{"compound": "YLaMg", "space_group": "Cmcm", "method": "r²SCAN-L", "calculated band gap E_g [eV]": 0.00}
{"compound": "Al₃ZnLa", "space_group": "I4̄m2", "system": "lattice fixed to that of LaZnGa₃", "method": "HSE", "calculated band gap E_g [eV]": 0.00}
{"compound": "InPd₂W", "space_group": "P4/mmm", "method": "HSE", "calculated band gap E_g [eV]": 0.00}
{"compound": "InSe", "space_group": "C2/m", "system": "-3% uniaxial strain along [001]", "observed": "unstrained InSe (γ): band gap = 1.25 eV (direct, bulk)", "method": "HSE06+D3", "calculated band gap E_g [eV]": 1.84}
{"compound": "MoTi₂GeSi₅", "space_group": "C2", "method": "GGA-PBEsol", "calculated band gap E_g [eV]": 0.00}
{"compound": "MgCa₂Se₃", "space_group": "Immm", "method": "r²SCANh", "calculated band gap E_g [eV]": 3.29}
{"compound": "PtNaRbF₆", "space_group": "P312", "method": "HSE", "calculated band gap E_g [eV]": 5.20}
{"compound": "AlInMgO₄", "space_group": "R3m", "system": "ε_[0001] = -1%, uniaxial", "method": "r²SCAN50", "calculated band gap E_g [eV]": 7.77}